- monoclinic Na2Cs2B10O17 [C2/c, #15]: r2SCAN shifted to the HSE06 gap direct absorption edge (α = 1 μm⁻¹) 7.41 eV, calculated absorption threshold measured from the band-gap energy 0.95 eV, direct absorption edge (α = 10 μm⁻¹) 8.26 eV, optical absorption coefficient for vertical transitions at a wavelength of 589 nm 0.00 per μm, ideal solar cell efficiency for a 0.5 μm thick absorber with direct absorption only 0.0 %
- FrCrV2O7 [P2/c]: r2SCAN+U shifted to the HSE06 gap direct absorption edge (α = 1 μm⁻¹) 3.40 eV, calculated absorption threshold measured from the band-gap energy 0.26 eV, direct absorption edge (α = 10 μm⁻¹) 3.51 eV, optical absorption coefficient for vertical transitions at a wavelength of 589 nm 0.00 per μm, ideal solar cell efficiency for a 0.5 μm thick absorber with direct absorption only 1.7 %
- inverse spinel SnMg2O4 [Imma, #74]: r2SCAN shifted to the HSE06 gap direct absorption edge (α = 1 μm⁻¹) 4.61 eV, calculated absorption threshold measured from the band-gap energy 0.14 eV, direct absorption edge (α = 10 μm⁻¹) 5.61 eV, optical absorption coefficient for vertical transitions at a wavelength of 589 nm 0.00 per μm, ideal solar cell efficiency for a 0.5 μm thick absorber with direct absorption only 0.0 %
- monoclinic ThRbSe2Cl [P2_1/m, #11]: r2SCAN+rVV10 shifted to the HSE06 gap direct absorption edge (α = 1 μm⁻¹) 3.51 eV, calculated absorption threshold measured from the band-gap energy 0.26 eV, direct absorption edge (α = 10 μm⁻¹) 3.69 eV, optical absorption coefficient for vertical transitions at a wavelength of 589 nm 0.00 per μm, ideal solar cell efficiency for a 0.5 μm thick absorber with direct absorption only 1.2 %
- monoclinic NiCrO4·H2O [C2/c, #15]: r2SCAN+U shifted to the HSE06 gap direct absorption edge (α = 1 μm⁻¹) 3.40 eV, calculated absorption threshold measured from the band-gap energy 0.09 eV, direct absorption edge (α = 10 μm⁻¹) 3.64 eV, optical absorption coefficient for vertical transitions at a wavelength of 589 nm 0.00 per μm, ideal solar cell efficiency for a 0.5 μm thick absorber with direct absorption only 1.7 %
- LiTlZrCl6 [P-31c]: r2SCAN+rVV10 shifted to the HSE06 gap direct absorption edge (α = 1 μm⁻¹) 4.07 eV, calculated absorption threshold measured from the band-gap energy 0.31 eV, direct absorption edge (α = 10 μm⁻¹) 4.18 eV, optical absorption coefficient for vertical transitions at a wavelength of 589 nm 0.00 per μm, ideal solar cell efficiency for a 0.5 μm thick absorber with direct absorption only 0.0 %
- monoclinic Co5Mg4Te3O18 [C2/c, #15]: r2SCAN+U shifted to the HSE06 gap direct absorption edge (α = 1 μm⁻¹) 4.00 eV, calculated absorption threshold measured from the band-gap energy 0.83 eV, direct absorption edge (α = 10 μm⁻¹) 4.72 eV, optical absorption coefficient for vertical transitions at a wavelength of 589 nm 0.00 per μm, ideal solar cell efficiency for a 0.5 μm thick absorber with direct absorption only 0.5 %
- C26H32Cl2N4NiO2 [P-1]: r2SCAN+rVV10 shifted to the HSE06 gap direct absorption edge (α = 1 μm⁻¹) 4.34 eV, calculated absorption threshold measured from the band-gap energy 0.37 eV, direct absorption edge (α = 10 μm⁻¹) 5.10 eV, optical absorption coefficient for vertical transitions at a wavelength of 589 nm 0.00 per μm, ideal solar cell efficiency for a 0.5 μm thick absorber with direct absorption only 0.0 %
- triclinic LiPTeO5 [P-1, #2]: r2SCAN shifted to the HSE06 gap direct absorption edge (α = 1 μm⁻¹) 5.29 eV, calculated absorption threshold measured from the band-gap energy 0.13 eV, direct absorption edge (α = 10 μm⁻¹) 5.67 eV, optical absorption coefficient for vertical transitions at a wavelength of 589 nm 0.00 per μm, ideal solar cell efficiency for a 0.5 μm thick absorber with direct absorption only 0.0 %
- triclinic C16H12N3O4Re [P-1, #2]: r2SCAN+rVV10 shifted to the HSE06 gap direct absorption edge (α = 1 μm⁻¹) 3.44 eV, calculated absorption threshold measured from the band-gap energy 0.08 eV, direct absorption edge (α = 10 μm⁻¹) 3.93 eV, optical absorption coefficient for vertical transitions at a wavelength of 589 nm 0.00 per μm, ideal solar cell efficiency for a 0.5 μm thick absorber with direct absorption only 1.2 %
- orthorhombic ZrCu2Cs2S4 [C222, #21]: r2SCAN+rVV10 shifted to the HSE06 gap direct absorption edge (α = 1 μm⁻¹) 3.28 eV, calculated absorption threshold measured from the band-gap energy 0.26 eV, direct absorption edge (α = 10 μm⁻¹) 3.93 eV, optical absorption coefficient for vertical transitions at a wavelength of 589 nm 0.00 per μm, ideal solar cell efficiency for a 0.5 μm thick absorber with direct absorption only 2.2 %
- monoclinic Er2Rb2TeS6 [C2/m, #12]: r2SCAN+rVV10 shifted to the HSE06 gap (remark: 4f levels left out) direct absorption edge (α = 1 μm⁻¹) 3.15 eV, calculated absorption threshold measured from the band-gap energy 0.03 eV, direct absorption edge (α = 10 μm⁻¹) 3.17 eV, optical absorption coefficient for vertical transitions at a wavelength of 589 nm 0.00 per μm, ideal solar cell efficiency for a 0.5 μm thick absorber with direct absorption only 3.1 %
- LaNpO2Cl2 [P4mm]: r2SCAN shifted to the HSE06 gap direct absorption edge (α = 1 μm⁻¹) 2.93 eV, calculated absorption threshold measured from the band-gap energy 0.22 eV, direct absorption edge (α = 10 μm⁻¹) 4.19 eV, optical absorption coefficient for vertical transitions at a wavelength of 589 nm 0.00 per μm, ideal solar cell efficiency for a 0.5 μm thick absorber with direct absorption only 4.2 %
- tetragonal Mo2W3Mg5Sr10O30 [I4/m, #87]: r2SCAN shifted to the HSE06 gap direct absorption edge (α = 1 μm⁻¹) 3.94 eV, calculated absorption threshold measured from the band-gap energy 0.29 eV, direct absorption edge (α = 10 μm⁻¹) 4.31 eV, optical absorption coefficient for vertical transitions at a wavelength of 589 nm 0.00 per μm, ideal solar cell efficiency for a 0.5 μm thick absorber with direct absorption only 0.1 %
- monoclinic YLaBr6 [C2/m, #12]: r2SCAN+rVV10 shifted to the HSE06 gap direct absorption edge (α = 1 μm⁻¹) 4.72 eV, calculated absorption threshold measured from the band-gap energy 0.22 eV, direct absorption edge (α = 10 μm⁻¹) 4.95 eV, optical absorption coefficient for vertical transitions at a wavelength of 589 nm 0.00 per μm, ideal solar cell efficiency for a 0.5 μm thick absorber with direct absorption only 0.0 %
- monoclinic AgPuS2O8 [C2/m, #12]: r2SCAN shifted to the HSE06 gap direct absorption edge (α = 1 μm⁻¹) 4.72 eV, calculated absorption threshold measured from the band-gap energy 1.00 eV, direct absorption edge (α = 10 μm⁻¹) 6.69 eV, optical absorption coefficient for vertical transitions at a wavelength of 589 nm 0.00 per μm, ideal solar cell efficiency for a 0.5 μm thick absorber with direct absorption only 0.0 %
- C4H9Br2NO2 [P212121]: r2SCAN+rVV10 shifted to the HSE06 gap direct absorption edge (α = 1 μm⁻¹) 5.67 eV, calculated absorption threshold measured from the band-gap energy 0.02 eV, direct absorption edge (α = 10 μm⁻¹) 6.95 eV, optical absorption coefficient for vertical transitions at a wavelength of 589 nm 0.00 per μm, ideal solar cell efficiency for a 0.5 μm thick absorber with direct absorption only 0.0 %
- Hg2VO3(AsO4) [Cm]: r2SCAN shifted to the HSE06 gap direct absorption edge (α = 1 μm⁻¹) 3.74 eV, calculated absorption threshold measured from the band-gap energy 0.74 eV, direct absorption edge (α = 10 μm⁻¹) 4.02 eV, optical absorption coefficient for vertical transitions at a wavelength of 589 nm 0.00 per μm, ideal solar cell efficiency for a 0.5 μm thick absorber with direct absorption only 0.3 %
- Cs2SbBr5 [I4mm]: r2SCAN+rVV10 shifted to the HSE06 gap direct absorption edge (α = 1 μm⁻¹) 3.66 eV, calculated absorption threshold measured from the band-gap energy 0.35 eV, direct absorption edge (α = 10 μm⁻¹) 3.71 eV, optical absorption coefficient for vertical transitions at a wavelength of 589 nm 0.00 per μm, ideal solar cell efficiency for a 0.5 μm thick absorber with direct absorption only 0.6 %
- monoclinic Ca3OTe2 [C2/c, #15]: r2SCAN+rVV10 shifted to the HSE06 gap direct absorption edge (α = 1 μm⁻¹) 3.42 eV, calculated absorption threshold measured from the band-gap energy 0.22 eV, direct absorption edge (α = 10 μm⁻¹) 3.89 eV, optical absorption coefficient for vertical transitions at a wavelength of 589 nm 0.00 per μm, ideal solar cell efficiency for a 0.5 μm thick absorber with direct absorption only 1.6 %
- triclinic C12H25NO13 [P1, #1]: r2SCAN+rVV10 shifted to the HSE06 gap direct absorption edge (α = 1 μm⁻¹) 6.37 eV, calculated absorption threshold measured from the band-gap energy 0.05 eV, direct absorption edge (α = 10 μm⁻¹) 7.24 eV, optical absorption coefficient for vertical transitions at a wavelength of 589 nm 0.00 per μm, ideal solar cell efficiency for a 0.5 μm thick absorber with direct absorption only 0.0 %
- Li2U3O7(PO4)2 [I41/amd]: r2SCAN shifted to the HSE06 gap + SOC direct absorption edge (α = 1 μm⁻¹) 4.22 eV, calculated absorption threshold measured from the band-gap energy 0.11 eV, direct absorption edge (α = 10 μm⁻¹) 4.82 eV, optical absorption coefficient for vertical transitions at a wavelength of 589 nm 0.00 per μm, ideal solar cell efficiency for a 0.5 μm thick absorber with direct absorption only 0.0 %
- monoclinic NiCuP2O7 [C2, #5]: r2SCAN+U shifted to the HSE06 gap direct absorption edge (α = 1 μm⁻¹) 3.51 eV, calculated absorption threshold measured from the band-gap energy 0.01 eV, direct absorption edge (α = 10 μm⁻¹) 3.64 eV, optical absorption coefficient for vertical transitions at a wavelength of 589 nm 0.00 per μm, ideal solar cell efficiency for a 0.5 μm thick absorber with direct absorption only 1.2 %
- monoclinic Li4O3H3I [P2_1/m, #11]: r2SCAN shifted to the HSE06 gap direct absorption edge (α = 1 μm⁻¹) 5.62 eV, calculated absorption threshold measured from the band-gap energy 0.02 eV, direct absorption edge (α = 10 μm⁻¹) 6.14 eV, optical absorption coefficient for vertical transitions at a wavelength of 589 nm 0.00 per μm, ideal solar cell efficiency for a 0.5 μm thick absorber with direct absorption only 0.0 %